{"compound": "triclinic IBrCl2", "space_group": "P-1, #2", "method": "rev-vdW-DF2", "enthalpy of formation [eV atom⁻¹]": -0.24}